DFT results

Within HSE06+D3(BJ), a 2D sheet of NbZrHfS$_{6}$ [P312] (4-layer slab) is found to have a density of states within about 0.2 eV of the Fermi level of 0.393 states/eV per atom.
Within DFT (PBEsol), an Y-on-Ta substitution (Y$_{Ta}$) in Ta$_{2}$O$_{5}$ [Pmmn] (with 25% yttrium) is found to have a calculated widest gap near the Fermi level of 1.681 eV and a calculated gap between filled and empty levels of 1.681 eV. Experimentally, Ta2O5 (phase not stated) has a band gap of 4.0 eV (n-type).
The (001) surface of Li4SeO5 [C2/c] (7.8 Å film) was studied in HSE12s, where its electron affinity equals 1.65 eV.
K substituting for La in SrLaCu2Sb2 [P-3m1] (1 in 4) was studied in hybrid DFT (HSE06), where its substitution energy equals 1.96 eV.
Within HSE12s, InNi$_{2}$Y [P6$_{3}$/mmc] is found to have a calculated band gap of 0.00 eV.
AgAu$_{2}$ [Cmcm] was studied in HSE12, where its density of states within about 0.4 eV of the Fermi level equals 0.215 states/eV per atom.
Within r2SCAN+D3(BJ)-ATM, BiCa$_{2}$F (001) [P2$_{1}$/c] (10.3 Å thin film) is found to have an electron affinity of 2.32 eV.
Zn$_{4}$MgCa$_{2}$Ge$_{3}$ [P$\bar{4}$m2] was studied in hybrid DFT (HSE06), where its density of states within about 0.4 eV of the Fermi level equals 0.170 states/eV per atom.
Bi$_{4}$Sr$_{8}$OF$_{2}$ [I4/mmm] was studied in hybrid DFT (HSE06), where its calculated widest gap near the Fermi level equals 1.468 eV and its calculated gap between filled and empty levels equals 1.468 eV.
Zn$_{2}$Zr$_{4}$S (100) [C2/m] (4.4 Å thin film) was studied in hybrid DFT (HSE06), where its density of states within about 0.2 eV of the Fermi level equals 0.717 states/eV per atom.
Within DFT (LDA), the (010) surface of MgZn4Se4Te [Imm2] (8.2 Å film) is found to have an electron affinity of 3.97 eV.
Within r2SCAN+D3(BJ), W2Mo3S4Se6 [Cm] is found to have a hole mass (harmonic mean over directions) of 0.813 m_e.
Within DFT (LDA), a thin (110)-oriented layer of Cu$_{8}$Sb (around 11 angstroms thick, outermost copper swapped out for manganese) is found to have a magnetic moment of 1.18 μB/atom.
Within AM05, Zn$_{3}$Hg$_{2}$S$_{2}$Te$_{3}$ (010) [Imm2] (8.5 Å thin film) is found to have an electron affinity of 3.92 eV.
Within DFT (r2SCAN), a neutral vacant Sr site (Va$_{Sr}$) (next to 6 As, 3 Cu and 3 Fe) in Fe$_{2}$Cu$_{2}$Sr$_{3}$As$_{4}$ [P$\bar{3}$m1] (relative to the pure elements, supercell of 33 atoms) is found to have a formation energy of 3.37 eV.
A neutral Nb-on-Se antisite (site 2 of 3) in a sheet of Nb2Mo3S7Se3 (30-atom cell) was studied in DFT (PBEsol), where its density of states within about 0.4 eV of the Fermi level equals 0.317 states/eV per atom.